BeZnTe2 (Cm), (010) surface, 4.1 Å film | HISS | electron affinity: 2.60 eV
MgHg₄STe₄ (#119), (100) facet, 4.5 Å thick film | DFT (r2SCAN) | electron affinity: 4.34 eV
SrAl2As2 (P63/mmc), (11-20) surface, 8.0 Å film | r²SCAN+D3(BJ)-ATM | electron affinity: 3.15 eV
Ge₃As₂P (#12), two-dimensional crystal, 2L | HSE12s | electron affinity: 3.80 eV
Sr2SbBr, (001) film, about 10 Å thick ({100} on the underlying cubic axes) | hybrid DFT (HSE06) | electron affinity: 2.50 eV
α-cristobalite GeO2 (P41212), (001) surface, 10.8 Å film | hybrid DFT (HSE06) | electron affinity: 5.24 eV
YAgS2 (P-421m), (001) surface, 8.2 Å film | HISS | electron affinity: 3.01 eV
Li₆AsSb (#187), (112̄0) facet, 6.7 Å thick film | mBEEF | electron affinity: 3.05 eV
Cd₅STe₄ (#119), (100) facet, 9.0 Å thick film | HSE12s | electron affinity: 3.79 eV
In3Al2P3As2 (Imm2), (100) surface, 8.2 Å film | DFT (PBEsol) | electron affinity: 4.13 eV
C3NH5Br, I substituting for Br in a sheet, 1 in 4 | HSEsol (remark: doubtful) | electron affinity: 2.65 eV
CaHgBr2 (R-3m), (11-20) surface, 10.4 Å film | DFT (PBEsol) | electron affinity: 2.55 eV
zirconium oxide (#29), (110) facet, 10.9 Å thick film | r²SCAN+D3(BJ)-ATM | electron affinity: 1.83 eV; vs experiment: ZrO2 (phase not stated): electron affinity = 2.4 eV
orthorhombic BeSiN2 (Pna21), (010) surface, 14.4 Å film | HSE12s | electron affinity: 2.37 eV
MgCd₂Cl₆ (magnesium cadmium chloride), two-dimensional crystal | PBEsol+D3 | electron affinity: 3.74 eV
cadmium polonide (#216), (110) facet, 11.8 Å thick film | N12-SX | electron affinity: 3.85 eV
GaAlBAs3 (Cm), (010) surface, 9.4 Å film | HLE17 | electron affinity: 4.90 eV
MgCd₃STe₃ (#156), (112̄0) facet, 4.5 Å thick film | DFT (LDA) | electron affinity: 3.32 eV
YZnPS, two-dimensional crystal | DFT (r2SCAN) | electron affinity: 5.00 eV
Al3B5N5P3 (Cm), sheet, 1 layer | mTASK (remark: doubtful) | electron affinity: 3.18 eV
MgY₂CoO₆ (magnesium yttrium cobalt oxide) (#148), (112̄0) facet, 5.4 Å thick film | DFT (r2SCAN) | electron affinity: 5.30 eV
AsSe2 (C2/m), sheet, 2 layers | rVV10 | electron affinity: 4.52 eV
NaLiCuF₆ (sodium lithium copper fluoride) (#149), (112̄0) facet, 7.5 Å thick film | r²SCAN+D3(BJ)-ATM | electron affinity: 7.93 eV
BeZnS₂ (beryllium zinc sulfide) (#122), (110) facet, 5.4 Å thick film | MS0 | electron affinity: 3.38 eV
magnesium metatitanate (#2), (100) facet, 10.0 Å thick film | HISS | electron affinity: 1.21 eV
SrMgIrO₆ (strontium magnesium iridium oxide) (#149), (112̄0) facet, 10.4 Å thick film | hybrid DFT (HSE06) | electron affinity: 5.37 eV
NbSe₂Br₂ (#12), two-dimensional crystal, 2L | r²SCAN+D3(BJ) | electron affinity: 4.16 eV
Th₂S₂SeH₂ (#166), two-dimensional crystal, 1-layer | HSE06+D3(BJ) | electron affinity: 4.21 eV
matlockite-type gadolinium oxychloride, (100) facet, 3.9 Å thick film | hybrid DFT (HSE06) | electron affinity: 1.83 eV
HgSnSe (mercury tin selenide) (#156), (112̄0) facet, 8.3 Å thick film | hybrid DFT (HSE06) | electron affinity: 3.33 eV
SrSiV₂O₈ (#147), (101̄0) facet, 9.2 Å thick film | hybrid DFT (HSE06) | electron affinity: 4.81 eV
wolframite-type iron(III) vanadate, (001) facet, 7.1 Å thick film | hybrid DFT (HSE06) (remark: not the ground state) | electron affinity: 5.21 eV